DFT results

MoOSeCl7 in P-1 / r2SCAN+U+rVV10 / formation energy from the elements: -0.8 eV atom⁻¹
Ti4AuAlC2 in P-6m2 / r²SCAN / formation energy from the elements: -0.8 eV atom⁻¹
Co2YZr2 in I4/mmm / r²SCAN / formation energy from the elements: -0.1 eV atom⁻¹
GeIr2Na2S6 in C2/m / r²SCAN / formation energy from the elements: -0.8 eV atom⁻¹
C18H20N2 in P21/c / r2SCAN+rVV10 / formation energy from the elements: 0.0 eV atom⁻¹
Fe10ScSi2 in Immm / r²SCAN / formation energy from the elements: -0.2 eV atom⁻¹
BaO12P4Tl2 in I-4 / r²SCAN / formation energy from the elements: -2.3 eV atom⁻¹
CeP4Pu2Th in P2/m / r²SCAN / formation energy from the elements: -1.7 eV atom⁻¹
AuGa2La5 in I4/mcm / r²SCAN / formation energy from the elements: -0.6 eV atom⁻¹
Ti2Ni3PdAl2 in P-4m2 / r²SCAN / formation energy from the elements: -0.6 eV atom⁻¹
AgTeI3 in P1 / r2SCAN+rVV10 / formation energy from the elements: -0.1 eV atom⁻¹
In5Se8 in F-43m / r2SCAN+rVV10 / formation energy from the elements: -0.6 eV atom⁻¹
Br2CsRb in P4/mmm / r2SCAN+rVV10 / formation energy from the elements: -2.0 eV atom⁻¹
CoZn15 in P-6m2 / r²SCAN / formation energy from the elements: 0.0 eV atom⁻¹
AgCu2F7Tl2 in I4/mmm / r²SCAN / formation energy from the elements: -1.7 eV atom⁻¹
Cs2MnCl5 in I4mm / r2SCAN+U+rVV10 / formation energy from the elements: -1.8 eV atom⁻¹